Simulation summary

According to DFT-r2SCAN, Nb₈CuNi₃ [C2/m, no. 12] has an average of the 12 shortest interatomic distances from the Cu site of 2.753 Å.
According to DFT-r2SCAN, Pt₃Cu₄Sn [C2/m, no. 12] has an average of the 12 shortest interatomic distances from the Cu site of 2.715 Å.